First-principles data

r2SCAN+rVV10 with HSE06 band edges predicts that SiO$_{2}$(101) (I$\bar{4}$2d)/IrF$_{3}$(0001) has a valence band lineup (SiO$_{2}$ measured from IrF$_{3}$) of -3.45 eV and a conduction band lineup (SiO$_{2}$ measured from IrF$_{3}$) of 1.15 eV. r2SCAN+rVV10 gives a Pt(111)/SrTe(100) junction (remark: this method failed a lab check: work of separation) a work per unit area to separate the interface into two free surfaces of 1.62 J/m².